Formula	Space group	System	Theory	Remark	Result	measured
orthorhombic RuAgSn4	Fmmm	arsenic on the tin site, 1 in 16	GGA-PBEsol	-	D(E) averaged from about 0.4 eV below to about 0.4 eV above EF 0.357 states/eV per atom	-
MoO3-II	P21/m	Bi substituting for Mo, 12.5% Bi	DSH	-	theoretical largest gap near EF 3.593 eV; theoretical HOMO-LUMO gap 3.593 eV; total spin moment ms of the cell 1 Bohr magnetons	undoped MoO3 (α, orthorhombic): band gap = 3.0 eV (bulk, approximate value)
BaSr15	P4/mmm	neutral Sr vacancy (site 3 of 7), 32-atom cell	HSE	-	D(E) averaged from about 0.4 eV below to about 0.4 eV above EF 1.085 states/eV per atom	-
RuFeIr6	P4/mmm	Ni substituting for Fe, 1 in 4	r²SCAN	doubtful	length of lattice vector a 3.814 Å; c 7.638 Å; ⟨dNN⟩ (dopant site, 12-fold coordination) 2.700 Å; relative change in volume per atom -0.341 %	-
tetragonal Rb2WClI5	I4mm	-	optB88-vdW	doubtful: it includes the strain energy of another functional's geometry	enthalpy of formation -1.12 eV/atom	-
monoclinic Pd4Cu3In2	C2/m	(010) facet, 6.0 Å film	HISS	-	theoretical bandgap 0.00 eV	-
tetragonal TiTa4C4	I4/m	-	PBEsol+DMFT	doubtful: differences from other cells or methods may come from unequal k-meshes, smearings or other settings	largest equal-time local magnetic moment of any d shell 1.553 Bohr magnetons; ratio of the quasiparticle effective mass to the band mass 1.085	-
hexagonal HfV2B6	P6/mmm	-	mBEEF	-	D(E) averaged from about 0.2 eV below to about 0.2 eV above EF 0.371 states/eV per atom	-